[PBE] VP2O7 in P2_1, (100) in-plane biaxial strain of -2.4%: d_max from P to its first coordination shell = 1.614 Å, lattice strain perpendicular to the (100) planes = 1.018 %
[PBEsol] TaNbAsP in Imm2, +3% biaxial strain in the (010) plane: d_max from P to its first coordination shell = 2.563 Å, lattice strain perpendicular to the (010) planes = -2.709 %
[rev-vdW-DF2] MnPTe3 in C2/m, (001) in-plane biaxial strain of -2%: d_max from P to its first coordination shell = 2.190 Å, lattice strain perpendicular to the (001) planes = 2.098 %
[PBEsol] In3GaPSb3 in Pmm2, +2.25% biaxial strain in the (001) plane: d_max from P to its first coordination shell = 2.628 Å, lattice strain perpendicular to the (001) planes = -2.527 %